r2SCAN run on TiTaSi2Sb2 (P4mm) finished: Vzz at the Ti nucleus = -2.09 ×10²¹ V/m², asymmetry parameter of the electric field gradient at Ti = 0.00, modulus of the titanium nuclear quadrupole coupling e²Qq/h = 12.5 MHz, highest-frequency Ti NQR line = 2.68 MHz, Vzz at the Ta nucleus = -14.0 ×10²¹ V/m², asymmetry parameter of the electric field gradient at Ta = 0.00
r2SCAN+U run on BiCo2F9 (C2) finished: 46 component of the elastic stiffness tensor in Voigt notation = 13.0 GPa
r2SCAN run on MnP-type FeAs (Pnma) finished: iron 3d density of states at the Fermi energy per eV per iron atom = 0.12, arsenic 4s density of states at the Fermi energy per eV per arsenic atom = 0.001, arsenic 4p density of states at the Fermi energy per eV per arsenic atom = 0.022
r2SCAN run on SrCu2Ga (R-3m) finished: compression modulus = 60 GPa
HSE06 run on zinc-blende GaBi finished: computed band gap = 0.00 eV
r2SCAN run on BaPdPtIn5 (Imm2) finished: unscreened plasma frequency = 4.37 eV, RMS Fermi velocity = 8.17 ×10⁵ m/s, ρ0 × λ = 22.3 ×10⁻¹⁶ Ω m², minimum plasma frequency = 3.70 eV, largest intraband plasma frequency = 5.01 eV, figure of merit ρλ along the optimal transport axis = 17.2 ×10⁻¹⁶ Ω m²
r2SCAN run on V2FeRuSb2 (Pm) finished: net magnetization = 0.00 μB per atom
r2SCAN+rVV10 run on W(BO3)2 (C2/m) finished: nearest-neighbour bond length d(B–O) = 1.36 angstrom, nearest-neighbour bond length d(W–O) = 1.89 angstrom